First-principles data

[r²SCAN+rVV10] BCl3 adsorbed on low-cristobalite SiO2(101) with a surface Cl density of 4.9 nm⁻², intact molecule, surface coverage 0.61 nm^-2: shortest adsorbate-surface Cl···Cl contact (non-bonded) = 3.48 Å, maximum change in B–Cl bond length upon adsorption = 0.002 Å